## monoclinic Ag₂BiO₃ (Pc, no. 7), +1.12% [100]/[010] shear strain
r²SCAN results
orientationally averaged effective hole mass (harmonic average): 1.218 m0
strain-induced change in total energy: 0.122 meV per atom
tangential stress: 0.221 GPa

## rhombohedral ordered Ga₀.₆Al₀.₄N (R3m, no. 160), (0001)-plane biaxial strain: +0.75%
BLYP+D3(BJ) results
orientationally averaged effective hole mass (harmonic average): 0.568 m0